| formula | space group | case | functional | result |
|---|---|---|---|---|
| tetragonal ZrCu2Si2(100) surface | I4/mmm | 5.6 Å thin film | SevenNet-0 (machine-learned potential) | surface energy per unit area 1.52 J/m² |
| orthorhombic InAlN2(100) surface | Pna21 | 8.6 Å thin film | LDA | electron affinity χ 4.55 eV |
| tetragonal SrMgIn2Al | I-4m2 | neutral Al-site vacancy (V_Al), 25-atom supercell | r2SCAN | average outward relaxation of the first-neighbor shell around the defect -0.051 Å; maximum host-atom displacement 0.052 Å |
| monoclinic NbMo2Se6 | Cm | 2D slab, 2L | HSE06+D3(BJ) | vacuum work function 5.67 eV |